Computed values

WSSe in R3m, no. 160, free-standing 2D crystal, 3 monolayers; rSCAN (remark: doubtful); CBM depth below vacuum 3.39 eV
β-germanium nitride in P6_3/m, no. 176, (0001) slab, film 6.2 angstroms in thickness; LDA; ionization potential (IP) 6.34 eV
theta-alumina in C2/m, no. 12, (001) slab, film 5.5 angstroms in thickness; GGA-PBE; theoretical band-gap energy 3.11 eV; vs measured: bulk Al2O3 (θ, C2/m): band gap = 7.4 eV
HfSeTe in P3m1, sheet, 3 layers; PW91 (remark: doubtful); workfunction 4.91 eV
Cd4TeS3 in Pm-3m; GGA-PBE (remark: doubtful: it includes the strain energy of another functional's geometry); ΔHf -0.36 eV atom⁻¹
ThRhAl in P-62m, (10-10) surface, 18.4 Å film; GGA-PBEsol; workfunction 3.02 eV
TiSnO4 in I-4m2, no. 119; LDA; ΔHf -2.67 eV atom⁻¹
Heusler TiFe2Sn in Fm-3m, (110) surface, 4.2 Å film; r²SCAN (remark: doubtful); electronic density of states near the Fermi level (within about 0.2 eV) 0.911 states/eV per atom; spin polarization near EF -38.06 %; max. atomic spin moment ms 2.528 Bohr magnetons
Si2CGe in Pmm2, no. 25, neutral interstitial Ge (Ge_i), 32 atoms per supercell; LDA; electronic density of states near the Fermi level (within about 0.4 eV) 0.161 states/eV per atom
SnGeTe2 in Cm, (010) surface, 6.4 Å film; HSE06@PBE; CBM depth below vacuum 4.05 eV
Sr2NiMoO6 in I4/m, (100) surface, 11.1 Å film; GGA-PBE (remark: not the ground state); CBM depth below vacuum 4.75 eV
GdYIn2O6 in Cm, no. 8; GGA-PBE; max. atomic spin moment ms 6.770 Bohr magnetons
L12 YPt3 in Pm-3m, Co substituting for Pt, 1 in 24; GGA-PBEsol (remark: doubtful); electronic density of states near the Fermi level (within about 0.4 eV) 0.702 states/eV per atom
WSeTe in P63mc, sheet, 2 layers; GGA-PBE (remark: doubtful); ionization potential (IP) 3.97 eV
MnPdGe, thin (10-10)-oriented layer, thickness ≈ 10 Å, Hf substituted for the outermost Pd; r²SCAN; workfunction 3.79 eV
Ba2Mn3As2O2 in I-4m2, no. 119, Ge at the As position (GeAs), site fraction 1/8; GGA-PBEsol; a 4.056 Å; lattice parameter c 19.78 Å; average nearest-neighbor distance at the 4-coordinate dopant site 2.471 Å; ΔV_atom/V_atom 0.019 %